First-principles data

With MACE-MPA-0 (machine-learned potential), we obtain for HgPb<sub>2</sub>Sn (No. 8) (remark: doubtful) an enthalpy of formation of 0.03 eV/atom. With GW (G₀W₀@PBEsol), we obtain for GeSiS<sub>2</sub>Se<sub>2</sub> (No. 5) (-0.5% strain applied along the [001] axis) a computed energy gap of 2.71 eV.